Se vacancy with added O near the interface of amorphous Al₂O₃ on monolayer WSe₂, defect depth 1.6 Å from interface 1, host monolayer WSe₂ | r2SCAN+rVV10 (remark: one site in one model; includes a wider rearrangement of the stack; an unsure charge correction; the same calculation in HSE06 missed its lab check) | trap level E_t(0/-2) measured from E_V of the WSe₂ monolayer: 1.35 eV